formula, space group, case, method, remark, result
beta-Si3N4, -, "missing N atom complexed with a substitutional Ti impurity at the Si site (v(N)–Ti(Si)), charge 0, spin 1/2, on the N site with 3 Si at a mean 1.73 Å, about Cs symmetry, nucleus: Si with 4 N at 1.71 to 1.74 Å, 3.17 Å from the atom with the most spin, mean of 2 alike", PBEsol on HSE06 geometries, -, spin-up minus spin-down electron count in the atom's Voronoi cell 0.002 electrons
diamond cubic Si, Fd-3m, "Fe on Si's site, charge 0, spin 2, about Cs symmetry, nucleus: Fe with 4 Si at 2.39 to 2.44 Å, part of the defect and with the most spin", DD-PBE0 on HSE06 geometries, -, spin-up minus spin-down electron count in the atom's Voronoi cell 3.321 electrons
4H-SiC, -, "N at an interstitial site complexed with a substitutional N impurity at the C site (N(i)–N(C)), 4H polytype, charge +1, spin 1/2, on the quasi-cubic site of C, about Cs symmetry, nucleus: Si with 4 C at 1.80 to 1.88 Å, 1.8 Å from the atom with the most spin, mean of 2 alike", DD-PBE0 on HSE06 geometries, -, spin-up minus spin-down electron count in the atom's Voronoi cell 0.009 electrons
alpha-quartz SiO2, P3221, "B on Si's site next to Sn on Si's site, charge 0, spin 1/2, about C1 symmetry, nucleus: Si with 4 O at 1.60 to 1.62 Å, 3.44 Å from the atom with the most spin", r²SCAN on HSE06 geometries, -, spin-up minus spin-down electron count in the atom's Voronoi cell 0.000 electrons
zincblende GaP, -, "missing P atom complexed with a missing Ga atom (v(P)–v(Ga)), charge -1, spin 1/2, about Cs symmetry, nucleus: P with 4 Ga at 2.36 to 2.37 Å, 5.84 Å from the atom with the most spin, mean of 2 alike", HSE06, this charge is never the stable one, spin-up minus spin-down electron count in the atom's Voronoi cell 0.008 electrons; atomic s spin population ρs (PAW sphere) 0.001 electrons; p-projected spin magnetization within the atom's PAW sphere 0.004 electrons
monoclinic HfO2, P21/c, "In on Hf's site next to a vacancy of O, charge +2, spin 1/2, on the O site with 3 Hf at a mean 2.08 Å, about C1 symmetry, nucleus: Hf with 7 O at 2.04 to 2.27 Å, 2.27 Å from the atom with the most spin", r²SCAN on HSE06 geometries, -, spin-up minus spin-down electron count in the atom's Voronoi cell -0.012 electrons